First-principles data

Formula & Space group & Theory & Result \\
\hline
layered perovskite Sr2RuO4 & I4/mmm & r2SCAN meta-GGA & interband ε2 (3 eV) 2.1; interband ε2 (5 eV) 2.1 \\
monoclinic ZrTi2Ni2Pd2As4 & Pm, No. 6 & r2SCAN meta-GGA & elastic constant (C44) 69.8 GPa; elastic constant (C55) 50.6 GPa; elastic constant (C66) 69.5 GPa; elastic constant (C15) 1.7 GPa; elastic constant (C25) 2.7 GPa; elastic constant (C35) 2.9 GPa \\
rhombohedral Y8GeTe4S3 & R-3m, No. 166 & HSE06 hybrid DFT & theoretical band gap 0.00 eV \\
trigonal KTlCdF6 & P312, No. 149 & r²SCAN+SOC & valence spin splitting 20 meV; conduction spin splitting 0.00 meV \\
Na2LiPdF6 & P21/c & r2SCAN meta-GGA & other spins edge below the valence band top 1.10 eV; other spins edge above the conduction band bottom 0.47 eV \\
monoclinic MgIrGa4 & C2/m, No. 12 & r2SCAN meta-GGA & reflectance (450 nm) 61 %; reflectance (550 nm) 57 %; reflectance (633 nm) 58 %; reflectance (650 nm) 59 % \\
cubic CrNiRuAl & F-43m, No. 216 & r2SCAN meta-GGA & wavelength (dip in reflectance) 420 nm; reflectance (dip in reflectance) 48 % \\
Cu3Se4 & C2/m & r2SCAN meta-GGA & absorption of a small sphere in water (400 to 700 nm) 32 μm²/μm³; absorption of a small sphere in water (700 to 1350 nm) 6.0 μm²/μm³ \\
tetragonal Au2NbAl & P4/mmm, No. 123 & r2SCAN meta-GGA & mean Bader basin volume (Au) 22.5 Å³; mean Bader basin volume (Nb) 15.0 Å³; mean Bader basin volume (Al) 6.8 Å³ \\
tetragonal CrFe4Co & P4/mmm, No. 123 & r2SCAN meta-GGA & permittivity at 633 nm (ε1) 3.3; permittivity at 633 nm (ε2) 25 \\
tetragonal Ba8P5At & I-4, No. 82 & HSE06 hybrid DFT & theoretical band gap 1.76 eV \\
orthorhombic Ca3GeSe4 & Pmm2, No. 25 & r²SCAN+rVV10 & elastic constant (C11) 102 GPa; elastic constant (C12) 17.3 GPa; elastic constant (C13) 42.1 GPa; elastic constant (C22) 125 GPa; elastic constant (C23) 15.1 GPa; elastic constant (C33) 91.5 GPa \\
rhombohedral Zn3ScGaO6 & R3m, No. 160 & r2SCAN meta-GGA & field gradient Vzz (Sc) 4.11 ×10²¹ V/m²; field gradient's asymmetry (Sc) 0.00; quadrupole coupling size (Sc) 21.9 MHz; highest NQR line (Sc) 4.69 MHz; field gradient Vzz (Ga) -3.44 ×10²¹ V/m²; field gradient's asymmetry (Ga) 0.00 \\
Ba2NiTcO6 & R-3m & r²SCAN+U & energy above hull 17 meV/atom; density 6.49 g/cm³ \\
triclinic C16H12N8S2 & P-1, No. 2 & r²SCAN+rVV10 shifted to the HSE06 gap & theoretical onset above band gap 0.04 eV; onset of direct absorption at 10 per μm 2.82 eV; direct absorption at 589 nm 0.00 per μm; efficiency of an ideal solar cell 0.5 μm thick by direct absorption 4.3 % \\
trigonal K3Ag2VCl9 & P-3m1, No. 164 & r²SCAN+U+rVV10 & site moments (Ag) 0.21 μB; site moments (V) 1.78 μB \\